First-principles data

With PBEsol+DMFT, we obtain for Pt2Pd (space group I4/mmm, No. 139) a largest paramagnetic-state d-shell local moment at long times of 0.086 μB, a maximum instantaneous local moment of a d shell of 0.772 μB and a m*/m_band of 1.042. With rVV10, we obtain for PdSe2Br2Cl4 (space group P-1, No. 2) (remark: without LO-TO splitting) a maximum zone-center phonon frequency (no LO-TO splitting) of 355 cm⁻¹.